Simulation summary

formula  symmetry  method  cell volume per atom [Å3/atom]
Sb3AsO6  P21  r²SCAN+rVV10  16.7